First-principles data

| Compound | Space group | System | Functional | Remark | Result |
|---|---|---|---|---|---|
| Rb2ClI | R-3m | - | MACE-MPA-0 (machine-learned potential) | without LO-TO splitting | top optical phonon 105 cm⁻¹ |
| YInN2 | No. 129 | (001)-plane biaxial strain: +0.75% | HSE06@PBE | - | calculated band gap 1.7 eV |